DFT results

bilayer-stepped 4H-SiC(0001̄), otherwise H-saturated, reaction SiHCl(g) → SiHCl* (addition to dangling bonds; the Si atom bridges the two sites) at an atom of a step's edge and the lower terrace's nearest (bare Si and bare C), lateral cell area of 2.62 nm²; HSE06-D3(BJ)//r2SCAN+rVV10 (remark: not checked against measurements); reaction energy ΔE, separated reactants → product -5.35 eV
decomposition of surface-bound BHCl to surface-bound BH and chlorine adatom on W(110); r2SCAN+rVV10//rev-vdW-DF2 (remark: not checked against measurements); reaction energy with each species adsorbed separately -0.89 eV
decomposition of surface-bound IrO(CH₂CHCHCH₂) to surface-bound Ir(CH₂CHCHCH₂) and oxygen adatom on Ir(111); optB88-vdW//rev-vdW-DF2 (remark: this method puts whole depositions too far uphill); reaction energy with each species adsorbed separately -0.01 eV
the reaction CH2CH* → CH2C* + H* on Mo(321); rev-vdW-DF2 (remark: not checked against measurements); reaction energy with each species adsorbed separately -0.52 eV
otherwise clean Ge(001)-2×1, strained by −1.5% in its plane, reaction Cl* + H* → HCl(g) (recombinative desorption) at neighbouring atoms of two dimers in one row (Ge-Cl and Ge-H), 2.48 nm² cell; rev-vdW-DF2//r2SCAN+rVV10 (remark: not checked against measurements); ΔE_rxn (separated products) 1.42 eV; energy change of reaction up to the adsorbed products 1.08 eV; desorption energy E_des (gaseous product) 0.34 eV
NHNH_ad → 2 NH_ad on Ru(101̄5); optB88-vdW//rev-vdW-DF2 (remark: not checked against measurements); reaction energy with each species adsorbed separately -1.43 eV
splitting of surface-bound CH₃Cl into surface-bound CH₃ and one chlorine adatom on the silicon/titanium-terminated (131) face of C54 TiSi₂ (a-axis shortest, c-axis longest); rev-vdW-DF2 (remark: not checked against measurements); reaction energy with each species adsorbed separately -1.79 eV
OH-covered a-SiO₂ with 4.1 OH nm⁻², reaction O-H* + O-TaCl4* → (O)2TaCl3* + HCl (later ligand exchange; following O-H* + TaCl5 → O-TaCl4* + HCl; the grafted Ta is bonded to one O and one OH of the surface), lateral cell area of 1.45 nm²; RPBE//r2SCAN+rVV10 (remark: not checked against measurements; one patch of a glass that a learned potential made); ΔE_rxn (separated products) 0.09 eV; reaction energy including product desorption, at the best site found 0.09 eV; energy change of reaction up to the adsorbed products 0.23 eV; desorption energy E_des (gaseous product) -0.14 eV
the reaction Al(CH2CHCH2)(C2H5)* → Al(CH2CHCH2)* + C2H5* on Al/Ir-terminated IrAl(110); optB88-vdW//rev-vdW-DF2 (remark: this method puts whole depositions too far uphill); reaction energy with each species adsorbed separately 0.40 eV
elementary step cyclo-CH(SiCl₂)CHCHCHCH* → (Cp)* + SiCl₂* on the Si termination of IrSi(011) (cell axes b < a < c); RPBE//rev-vdW-DF2 (remark: not checked against measurements); reaction energy with each species adsorbed separately -0.09 eV
amorphous HfO₂ film surface with an areal OH density of 6.7/nm², reaction O-H* + Hf(NO3)4 → O-Hf(NO3)3* + HNO3, slab cell with a surface area of 1.19 nm²; ωB97M-V//r2SCAN+rVV10 (remark: not checked against measurements; one patch of a glass that a learned potential made); ΔEr for forming the adsorbed products from the non-interacting reactants -1.90 eV; net reaction energy with reactants and products at infinite separation -1.44 eV; desorption energy E_des of the gas-phase product 0.46 eV
AlH(CH₃)Br* → AlHBr* + CH₃* on Al/Sc-terminated Al₃Sc(111); optB88-vdW//rev-vdW-DF2 (remark: this method puts whole depositions too far uphill); reaction energy with each species adsorbed separately 0.14 eV
formation of cyclo[CH₂CH₂CH₂CH₂CH]* and H* from cyclo[CH₂CH₂CH₂CH₂CH₂]* on the Si termination of PtSi(011) (lattice constants b < a < c); RPBE//rev-vdW-DF2 (remark: not checked against measurements); reaction energy with each species adsorbed separately -0.86 eV
amorphous Si3N4 with 4.3 F and 4.3 NH per nm², reaction Ru(tmm)(CO)3 → RuC7H6O3* (in which the surface's Si-N bond parts; Ru(tmm)(CO)3 = tricarbonyl(trimethylenemethane)ruthenium), 1.16 nm² cell; ωB97M-V//r2SCAN+rVV10 (remark: not checked against measurements; its edge-sharing tetrahedra may be unusually reactive; one patch of a glass that a learned potential made; the slab has a lower form); ΔEr for forming the adsorbed products from the non-interacting reactants -0.07 eV
dissociation of adsorbed SiF₄ into adsorbed SiF₃ and F on Mo/Si-terminated tetragonal MoSi₂(110); rev-vdW-DF2 (remark: not checked against measurements); reaction energy with each species adsorbed separately -0.52 eV
dissociation of adsorbed AlH(CH₃)F into adsorbed Al(CH₃)F and an adsorbed H atom on Al-terminated γ-TiAl(110); optB88-vdW//rev-vdW-DF2 (remark: this method puts whole depositions too far uphill); reaction energy with each species adsorbed separately -0.46 eV
a-WO₃ surface (4.1 OH nm⁻²) representing the native oxide of tungsten, reaction butanal → C4H7O* + H* (as an enolate), slab cell with a surface area of 1.46 nm²; r2SCAN+rVV10 (remark: not checked against measurements; one patch of a glass that a learned potential made); ΔEr for forming the adsorbed products from the non-interacting reactants -0.30 eV
TiO₂ with an amorphous structure, reaction Ti-O + H2O → Ti-OH + H-O of one molecule with one Ti-O bond, at a typical 2.02 Å bond making Ti–O–Ti angles of 101° and 138°, target Ti bonded to 6 O, leaving O to 3 Ti; r2SCAN on r2SCAN+rVV10 geometries (remark: the same calculation in r2SCAN+rVV10 missed its lab check on reaction energies; a learned potential made the glass; other bonds change too; the search is unsure in glasses with a metal; the attacked bond doesn't fully break); ΔEr with respect to the isolated gas molecule and the empty glass host (exothermic if < 0) 1.00 eV
bare Si(100)-p(2×2) buckled-dimer surface, etch step (*Si)2(*SiBr)SiBr → (*Si)2SiBr2 + *Si (Br moving from its neighbour; once the site has reacted with 1 Br2), A = 1.18 nm² per surface cell; r2SCAN+rVV10 (remark: not checked against measurements; other bonds change too; the product isn't quite the equation's); reaction energy 0.39 eV
clean Pt(111) surface, reaction Ru(tmm)(CO)3 → Ru(tmm)(CO)2* + CO* (Ru(tmm)(CO)3 = tricarbonyl(trimethylenemethane)ruthenium), slab cell with a surface area of 1.07 nm²; r2SCAN+rVV10 (remark: not checked against measurements; its electronic state is in doubt); reaction energy with the products still adsorbed and the surface annealed, referenced to the separated reactants -3.88 eV
Nb(110) with 0.8×10¹⁴ Cl/cm² on its terrace, etch step *NbCl + *Cl → NbCl2(g) (the Nb is an adatom, and takes Cl from the terrace), A = 1.23 nm² per surface cell; rev-vdW-DF2//r2SCAN+rVV10 (remark: not checked against measurements; its electronic state is in doubt; the open-shell product is less sure); reaction energy including product desorption 5.48 eV
Si(110) surface with its remaining dangling bonds terminated by H, reaction SiH2Cl* + H* → SiH2* + HCl(g) (elimination from an adsorbed fragment; the group's Cl leaves with the other site's H) at two bonded surface atoms (Ge-SiH2Cl and Ge-H), lateral cell area of 1.25 nm²; HSE06-D3(BJ)//r2SCAN+rVV10 with a CCSD(T) cluster correction (remark: not checked against measurements; the path's product lies well above the lowest); ΔE_rxn (separated products) 3.08 eV
reaction Rh(cyclo[CH2CH2CHCHCH2CHCHCH])(acac)* → Rh(acac)* + cyclo[CH2CH2CHCHCH2CHCHCH]* on Rh(111), acac: acetylacetonate; optB88-vdW//rev-vdW-DF2 (remark: this method puts whole depositions too far uphill); reaction energy with each species adsorbed separately 0.41 eV
GaN(101̄0) with coadsorbed NH₂ (one on each surface Ga) and H (one on each surface N), etch step *NH + HCl(g) → Cl (on 1 Ga) + *NH-H (HCl splitting its H-Cl bond), 0.99 nm² slab model; RPBE//r2SCAN+rVV10 (remark: not checked against measurements); ΔE (separated reactants → product) 1.57 eV